Calculated properties

[r2SCAN] BaInF₅ (C2/c): formation energy = -3.4 eV atom⁻¹
[r2SCAN] RbRh₄O₈ (C2/m): formation energy = -1.1 eV atom⁻¹
[r²SCAN+rVV10] Sr₂MgBiSb (Cmc2₁): formation energy = -1.0 eV atom⁻¹
[r²SCAN+U] LiNpBr₆ (R-3): formation energy = -1.4 eV atom⁻¹